{"compound": "tetragonal TaO2", "space_group": "#88", "method": "r2SCAN+SOC", "remark": "The undoped crystal's own electrons and holes change the coefficient by 10 μV/K or more up to 10¹⁹ per cm³ at 600 K and up to 10²⁰ at 900 K, and the second set's often at heavier doping and lower temperature too. Those values, of which some even have their sign reversed, hang on the gap, and on giving electrons and holes the same relaxation time. r2SCAN usually makes a gap too narrow. HSE06 gives these bands a gap of 1.32 eV; The holes are so heavy that they may hop rather than move in bands, which the calculation assumes", "Seebeck coefficient at zero doping and T = 300 K [uV/K]": -433}
{"compound": "triclinic C12H2AgBr2N4", "space_group": "#2", "method": "HSE06+SOC", "intrinsic thermopower along the second most conductive direction at 600 K [uV/K]": -11, "intrinsic thermopower along the second most conductive direction at 900 K [uV/K]": 11}
{"compound": "orthorhombic BiMgSr2P", "space_group": "#36", "method": "r2SCAN+SOC", "remark": "The undoped crystal's own electrons and holes change the coefficient by 10 μV/K or more up to 10¹⁸ per cm³ at 900 K, and the second set's often at heavier doping and lower temperature too. Those values hang on the gap, and on giving electrons and holes the same relaxation time. r2SCAN usually makes a gap too narrow. HSE06 gives these bands a gap of 0.95 eV", "thermopower S (undoped, c direction, 900 K) [uV/K]": 5}
{"compound": "ε-InSe", "method": "HSE06+SOC", "thermopower S (undoped, c direction, 900 K) [uV/K]": -14}